Compound & Symmetry & System & Method & Remark & Result \\
\hline
bulk AlP (F-43m) in which 3.12% of the aluminum sites are occupied by tin (impurity density 7.6×10²⁰ cm⁻³) & - & periodic array of neutral dopants, at the undoped r2SCAN lattice, no spin-orbit coupling & r2SCAN & not checked against measurements & EF − EC (rigid-band approximation, undoped host at the same electron concentration) 0.352 eV; Fermi-level DOS of the undoped crystal in the rigid-band approximation (RBA) at the same electron density n 3.8e+21 per eV per cm³ \\
α-cristobalite SiO2(101) slab bearing 4.9 single silanols (≡Si-OH) per square nanometer of surface & - & band of the O-H stretch of weakly hydrogen-bonded OH bonded to Si (the higher in wavenumber of 2 such; one mode per cell) at the reacting site after the step Mg-O-H* + HfCl4 → Mg-O-HfCl3* + HCl (earlier: MgCp2 binds at O-H and loses Cp as CpH, then H2O replaces the grafted group's Cp with OH, releasing CpH), 1.6 nm² cell & r2SCAN+rVV10 & the product may have lower forms & mean bond distance of the stretching bonds 0.963 Å; Cartesian interatomic force constant along the bond 49.5 eV/Å²; HB length (H...O) 2.46 Å \\
cubic NZr & Fm-3m & Sb diffusion via vacancies, on Zr's site, paired with a vacancy of Zr & PBEsol on r2SCAN geometries & not checked against measurements & solute–vacancy binding enthalpy at 0 K (positive when the pair is bound) 0.27 eV \\
beta-Ga2O3 & - & O-site S (S(O)), charge +3, spin 1/2, on the O site with 3 Ga at a mean 1.91 Å, about C1 symmetry, nucleus: Ga with 5 O at 1.88 to 2.03 Å, 2.92 Å from the atom with the most spin & HSE06 & this charge is never the stable one; the isotropic part lacks core polarization & smallest-magnitude principal value of the ⁶⁹Ga hyperfine tensor -17.5 MHz; middle principal value of A(⁶⁹Ga) by magnitude -20.6 MHz; gallium-69 hyperfine parameter along the principal axis of strongest coupling -20.8 MHz \\
antipolar orthorhombic (Pbca) ZrO2 co-doped with 6.25 cat.% La and 3.12 cat.% Mo & - & stress-free, one quasi-random Zr29La2MoO64 cell & r2SCAN+rVV10 & not checked against measurements & smallest pseudocubic lattice constant 5.071 Å; intermediate axis length of the pseudocubic unit cell 5.118 Å; length of the longest pseudocubic cell edge 5.282 Å \\
product complex of the gas-phase ligand exchange Pt(MeCp)(CH3)3 + TiCl4 → Pt(MeCp)(CH3)2Cl + Ti(CH3)Cl3 & - & singlet & PBE0-D3(BJ)//ωB97X-D3(BJ) & not checked against measurements & relative enthalpy at 298 K (vs. separated reactants) 34.3 kJ/mol \\
gaseous MnCpF & - & name: (cyclopentadienyl)fluoromanganese & CCSD(T)//ωB97X-D3(BJ) & not checked against measurements; a ground state's spin is unsure; the ion may have a lower form & adiabatic electron affinity 0.28 eV; vertical detachment energy of the anion 1.52 eV \\
amorphous In-Ga-Zn oxide (In:Ga:Zn = 3:1:1) & - & O atom (bonded to 2 In and 1 Ga; 2.49 Å from the defect) at interstitial H (charge -1; as H on metal; nearest metals Zn at 1.6 Å, Ga at 1.8 Å, In at 3.1 Å, In at 3.3 Å and In at 3.3 Å) & r2SCAN & not checked against measurements; a learned potential made the glass; usually not the lowest form at this charge; without the cell's charged background, about 0.2 eV higher per unit of positive charge; with the core hole its sign may differ & initial-state O 1s binding energy relative to the average for oxygen in the defect-free film -0.23 eV; initial-state O 1s core-level binding energy shift relative to the same atom in the defect-free structure -0.29 eV \\
orthorhombic MoN & Pnma & K diffusion via vacancies, on Mo's site, paired with a vacancy of Mo, axes b < c < a & optB86b-vdW on r2SCAN geometries & the same calculation in r2SCAN missed its lab check; the perfect host can distort, which makes this less sure; a structure wasn't relaxed in its final electronic state & Ea for diffusion at constant cv 2.33 eV \\
amorphous 1:4:1 indium-gallium-zinc oxide & - & Ga atom (neighbours O at 1.84, 1.85 and 1.85 Å; H at 1.54 Å; nearest metal Zn at 2.90 Å; 1.54 Å from the defect) at an O vacancy with one H 2.0 Å away (charge -1; as H on metal; the missing O was bonded to 1 In and 2 Ga; the metals nearest to the vacant site are Ga at 1.5 Å, In at 1.6 Å, Ga at 2.3 Å, Ga at 3.3 Å and Zn at 3.6 Å) & HSE06 on r2SCAN geometries & such values missed their lab check; a learned potential made the glass; metals trap two of the electrons, and in HSE06 such forms are almost never as stable as charge +1 & ⁷¹Ga QCC (C_Q) 24.2 MHz; ηQ 0.88 \\
cubic AlIr & Pm-3m & randomly placed W atoms on Ir sites, 2.8 per 100 lattice sites, or 6% of the Ir sites, atoms at rest, averaged over directions & r2SCAN + Kubo-Greenwood on PBEsol geometries & the extrapolation to zero broadening is over 20% unsure; spin-orbit coupling, which is left out, would probably raise it & residual resistivity ρ0 39.8 micro-ohm cm; concentration-normalised residual resistivity of the defects 14 μΩ cm per % of sites \\
4H-CSi & P63mc & C-site Cl neighboring a native C interstitial (Cl(C)–C(i)), on the hexagonal site of C, net spin 1 μB at charge 0 and 0 μB at charge -1 & r2SCAN & it has rearranged away from the named sites; this method missed its lab check & charge-state transition level (0/-) referenced to the VBM 2.47 eV; charge-state transition level (0/-) under the CBM 0.13 eV \\
unfunctionalized GaN(10-10) & - & ordered monolayer of the thiol C2H6S (R-SH → RS* + H*, R = ethyl, H* on a surface anion), 2.43 molecules per nm², 2 per cell & optB88-vdW on rev-vdW-DF2 geometries & this kind of calculation missed its lab check; such changes were mostly too negative & vacuum level shift ΔE_vac on coating, excluding band bending -0.75 eV \\
Si DB backed by three O atoms near the Si0.5Ge0.5(001)/SiO2 interface, Si0.5Ge0.5 strained to Si & - & 3.6 Å into the amorphous SiO2 from interface 2, total charge 0, reaction: Si-H + NH3 → Si-NH2 + H2 & RPBE & one path at one site in one model; the reactants have a lower arrangement; not checked against measurements & E(initial) w.r.t. isolated passivated site (q = 0) + gas-phase NH3 0.68 eV \\
Ru2Al3 & I4/mmm & free-standing 1.34 nm diameter [100] nanowire, 32 atoms per repeat, as Al19Ru13, in a competing nonmagnetic state & RPBE on rescaled r2SCAN geometries & its moments gain little, and may vanish with more k-points & energy per 32-atom cell above the magnetic state with local moments of up to 0.13 μB totaling 0.17 μB 0.001 eV \\
initially bare MgO(100), after replacing 8.5 O per nm² by S & - & reaction O(surface) + 1/2 S2(g) → S(surface) + 1/2 O2(g), 1.41 nm² cell & rev-vdW-DF2//r2SCAN+rVV10 & not checked against measurements; a rebuilt layer, which a real surface needn't reach & average reaction energy from zero to this coverage 2.47 eV \\
gaseous SeMe(NiPr2) & - & name: (diisopropylamido)(methyl)selenium & CCSD(T)//ωB97X-D3(BJ) & not checked against measurements; the ion is at best metastable & adiabatic ionization potential 7.06 eV \\
the fourth transition state in the aqueous cleavage of the Si-N bond of Si(NH2)2(OH)-NHSiH3 (a cluster model of silicon nitride) by HF2⁻ & - & 4 further explicit waters, etchant at 1 mol/L, associative path; at this point: Si-N breaks & ωB97M-V/SMD//B3LYP-D4 & - & Si-N WBO (bond to leaving group) 0.20; IAO charge on the central Si atom 1.84 e; IAO atomic charge on the departing N atom -0.99 e \\
WOF4 + GeH4 → WH(O)F3 + GeH3F (gas-phase ligand exchange) & - & - & CCSD(T)//ωB97X-D3(BJ) & not checked against measurements & enthalpy change of the reaction at 298 K 80.7 kJ/mol \\
OH adsorbed on the bare (111) facet of Ag & - & coverage 0.87 per nm², intact & RPBE & - & length of the shortest adsorbate-to-surface O-Ag bond 2.32 Å \\
O vacancy with added N near the interface of Al2O3 on GaAs(001) terminated by Ga & - & 0.1 Å into the amorphous Al2O3 from interface 1, the upper cation-terminated (001) face of GaAs against Al2O3 & HISS & one site in one model; includes a wider rearrangement of the stack; a lower structure may be missing; not checked against measurements & passivation reaction energy relative to N2 molecules, with the Fermi level at GaAs midgap (negative if exothermic) 0.47 eV; passivation reaction energy (negative if exothermic) from NH3, releasing 3/2 H2, Fermi level at mid-gap of GaAs 1.70 eV \\
substrate-free film of 10 cation planes cut parallel to (110) from a halite-type AlN crystal (Fm-3m) & - & 2×2 cell, with 2 H2O taken up on each face per 46 Å² cell & r2SCAN+rVV10 & the same calculation in HSE06 missed its lab check; sensitive to the arrangement of H; the k-mesh can miss a band edge & E_vac − E_VBM(bulk) averaged over both surfaces 3.90 eV \\
Si(110), with one H on each top Si atom & - & ordered monolayer of the alkyne C10H18 (Si-H* + R-C≡CH → Si-CH=CHR*, R = octyl), 4.79 molecules per nm², 2 per cell & rev-vdW-DF2 & this kind of calculation missed its lab check; such changes were mostly too negative & vacuum level shift ΔE_vac on coating, excluding band bending -1.09 eV \\
O-precovered Ir(211) (9.1 × 10¹⁴ O cm⁻²): O2* → 2 O* & - & 1.09 nm² cell & optB88-vdW//rev-vdW-DF2 & the same calculation in rev-vdW-DF2 missed its lab check on clean surfaces' barriers; the layer rearranges into a higher form than its reference, and a lower one may exist; the layer has a lower arrangement that the search missed; the search may have missed a lower arrangement of the layer & forward activation barrier from the adsorbed reactant 0.19 eV; reverse Ea relative to isolated adsorbed products 1.49 eV \\